{"compound": "α-cristobalite SiO2(101) with 4.9 single silanols per nm²", "system": "band of the antisymmetric Si-O stretch of OH bonded to Si (one mode per cell) at the reacting site after the step Si-O-H* + HfCl4 → Si-O-HfCl3* + HCl (earlier: SiCl4 binds at O-H and loses Cl as HCl, then H2O replaces the grafted group's Cl with OH, releasing HCl (three times)), 1.6 nm² cell", "method": "PBEsol", "remark": "not checked against measurements; the product may have lower forms", "surface-normal component of the infrared intensity per cell [km/mol]": 11}
{"compound": "indium gallium oxide (amorphous, 1 In per 2 Ga)", "system": "O atom (bonded to 1 In and 2 Ga; 3.34 Å from the defect) at an O vacancy holding two H (charge +2; as one H on metal and a hydroxyl; the missing O was bonded to 3 Ga; nearest metals Ga at 1.8 Å, Ga at 2.3 Å, Ga at 2.7 Å, Ga at 3.0 Å and Ga at 3.0 Å)", "method": "HSE06 on r2SCAN geometries", "remark": "such values missed their lab check; a learned potential made the glass", "¹⁷O quadrupolar coupling constant C_Q [MHz]": 5.52}
{"compound": "a bilayer of α-In2Se3-type Al2Te3 (fourfold side up) on α-In2Se3-type Al2Te3 (fourfold side down) midway between AbBcA BaCcB and AbBcA CbAaC stacking", "system": "sites lettered from the bottom, anions in capitals", "method": "optB86b-vdW", "remark": "not checked against measurements; sensitive to the choice of valence shells", "relative energy ΔE (reference: AbBcA BaCcB stacking) [meV per unit cell]": 21.73, "interlayer distance between facing atomic planes [Å]": 3.522}
{"compound": "non-crystalline La₂Si₂O₇", "system": "reaction La-O + HBr → La-Br + H-O of one molecule with one La-O bond, for one 2.46 Å bond chosen as representative, with 6 O around the La under attack and 1 Si plus 2 La around the leaving O, at 120° and 132° to the bond", "method": "r2SCAN on r2SCAN+rVV10 geometries", "remark": "the same calculation in r2SCAN+rVV10 missed its lab check on reaction energies; a learned potential made the glass; other bonds change too; the search is unsure in glasses with a metal; the molecule falls apart with no barrier; includes a lasting rearrangement of the glass", "E(product) − E(empty glass) − E(free molecule) [eV]": 0.47}
{"compound": "interstitial O atom in the vicinity of the a-HfO₂/a-InGaZnO₄ interface", "system": "host a-InGaZnO₄, depth from interface 2: 4.5 Å, bonded neighbors: 2 O at q = +2, 1 In and 2 Zn at q = -2, Fermi level: VBM of a-InGaZnO₄, reservoir: O₂ molecules", "method": "r²SCAN", "remark": "one site in one model; the defect moves or rebonds away from this site; not converged with the cell's size; its depth differs with its charge; not checked against measurements", "defect formation energy in charge state -2 [eV]": 3.01}
{"compound": "reaction Ru(dmbd)(CO)3* → Ru(CH3C(CH2)C(CH2)CH2)(CO)3* + H* on Al-terminated RuAl(100) precovered with 1.2 dmbd per nm²", "system": "1.61 nm² cell, dmbd: 2,3-dimethylbutadiene", "method": "optB88-vdW//rev-vdW-DF2", "remark": "the same calculation in rev-vdW-DF2 missed its lab check on clean surfaces' barriers; the barrier may be far too high, as the path may not begin at the reactant's lowest pose; any barrier to entering the layer is left out", "E_a,app (from the gas-phase reactant) [eV]": -0.04}
{"compound": "clean Si(111)-(2×2) adatom reconstruction", "system": "reaction GeH3SiH3(g) → GeH2SiH3* + H* (dissociative adsorption; GeH2SiH3 goes to the Si adatom and H to the Si rest atom) at an adatom and the nearest rest atom (bare Si and bare Si), in-plane supercell area 1.54 nm²", "method": "RPBE//r2SCAN+rVV10", "remark": "r2SCAN+rVV10 missed its lab check on barriers", "activation energy from the adsorbed state [eV]": 0.39, "transition-state energy relative to the separated reactants [eV]": 0.56, "activation energy of the reverse reaction [eV]": 2.06, "overall reaction barrier, maximum energy rise from any state to a subsequent state [eV]": 0.56}
{"compound": "wurtzite aluminium nitride", "space_group": "P6₃mc", "system": "magnesium–vacancy defect pair (Mg_Al–V_N), charge +1, spin 1/2, about Cs symmetry, nucleus: Al with 3 N at 1.82 to 1.83 Å, 3.6 Å from the atom with the most spin", "method": "DD-PBE0 on HSE06 geometries", "remark": "the isotropic part lacks core polarization", "²⁷Al isotropic hyperfine coupling constant [MHz]": -7.59, "axial part b of the aluminum-27 hyperfine interaction (A∥ = A_iso + 2b) [MHz]": 4.14}